Computed values

Hf5NiSb3 in #193, (10-10) face, treated as non-magnetic / r2SCAN+rVV10 / γ_surf 1.39 J m⁻²
NaHSO4·H2O in #9, (201) face / r2SCAN+rVV10 / γ_surf 0.37 J m⁻²
Nb2Cr2C3 in #166, (10-14) face / r2SCAN+rVV10 / γ_surf 2.37 J m⁻²
Lu2Sn2O7 in Fd-3m, (211) surface / r²SCAN (remark: may be polar) / γ_surf 1.94 J m⁻²